First-principles data

Formula; Space group; Method; Result
NbO4V; Pmc21; r²SCAN; average distance between Nb and its 6 nearest neighbours 1.995 Å
NbSe8TaY2; C2; r²SCAN; "average distance between Nb and its 6 nearest neighbours 2.602 Å; average distance between Ta and its 6 nearest neighbours 2.589 Å"
Nb2O6V; C2/m; HSE; average distance between Nb and its 6 nearest neighbours 2.015 Å
NbP4; C2/c; r²SCAN; average distance between Nb and its 6 nearest neighbours 2.514 Å